{"compound": "clean (100) surface of TiN", "system": "reaction Y(MeCp)3 → C18H20Y* + H* (by C-H scission, on the surface's metal atoms; Y(MeCp)3 = tris(methylcyclopentadienyl)yttrium) at a full inhibitor layer of aniline (bound by aniline → C6H6N* + ½ H2; 4.5 per nm²), 1.78 nm² surface unit cell, gas-phase pressure of 10 Pa", "method": "transition-state theory on r²SCAN+rVV10", "remark": "not checked against measurements; a higher saddle may lie on the way; a product has no bond to the surface, and might desorb; from a constrained structure, not a true saddle; other bonds change too; with estimated vibrations", "base-10 logarithm of the reverse rate coefficient in s⁻¹ at 250 °C": -1.3}